- the reaction Si3H8* → SiH3SiHSiH3* + H* on Si-terminated HfSi(210) (axes b < c < a): harmonic transition-state theory on RPBE//rev-vdW-DF2 (remark: an adsorbate has partly split; the barrier may be too low, as DFT didn't follow the whole path) base-10 logarithm of the forward reaction rate constant in s⁻¹ at 200 °C 8.0, base-10 logarithm of the forward reaction rate constant in s⁻¹ at 300 °C 9.0, base-10 logarithm of the forward reaction rate constant in s⁻¹ at 400 °C 9.8